Formula & Space group & System & expt. & Method & Remark & Isotropic aggregate V_P [km/s] & Polycrystalline transverse sound velocity [km/s] & θ_D from elastic constants [K] \\
\hline
CoCu7 & Fm-3m & - & - & PET-OMat-S (machine-learned potential) & not the ground state & 4.923 & 2.426 & 357.5 \\
CaB6 & Pm-3m & - & Debye temperature = 1085 K & r2SCAN+D3(BJ) & - & 10.65 & 6.134 & 941.0 \\
BaPbGe2O6 & Fm-3m & lattice parameters set to SrPbGe2O6 values & - & MACE-MPA-0 (machine-learned potential) & - & 6.454 & 3.645 & 530.6 \\
MnFeZn2 & I4/mmm & P = 3 GPa & - & DFT (r2SCAN) & - & 5.329 & 2.951 & 418.7 \\
CsCl-type ScRu & - & - & - & PET-OMat-S (machine-learned potential) & - & 5.175 & 2.463 & 323.6 \\
IrSb & Fm-3m & - & - & DFT (PBEsol) & - & 4.090 & 1.790 & 223.8 \\
Mg2GdLi & I4/mmm & - & - & hybrid DFT (HSE06) & - & 3.639 & 1.844 & 210.6 \\
Zr6PdGa & Pm-3 & - & - & MACE-MPA-0 (machine-learned potential) & - & 4.650 & 2.376 & 289.7 \\
rock-salt InP & Fm-3m & - & InP (F-43m): longitudinal speed of sound = 5.13 km/s; InP (zincblende, F-43m): transverse speed of sound = 3.103 km/s (300 K, one of two shear modes), Debye temperature = 321 K (0 K) & PET-OMAD-S (machine-learned potential) & - & 4.689 & 2.523 & 307.1 \\
Ca2ZnSn & Fm-3m & - & - & AM05 & - & 4.254 & 2.606 & 289.8 \\
IrSe2 & Pa-3 & - & - & PET-MAD-S 1.6 (machine-learned potential) & - & 4.325 & 2.321 & 291.8 \\
Pd2AgCu3 & I4/mmm & I4/mmm order with 67% unlike pairs & - & DFT (PBEsol) & - & 4.641 & 2.060 & 292.2 \\